DFT results

HSE predicts that the Pb_Ca defect (site 2 of 2) in Ca3V2O8 (tricalcium divanadate) (C2/m, No. 12) (1 in every 12 substituted) has a substitution energy of 4.59 eV.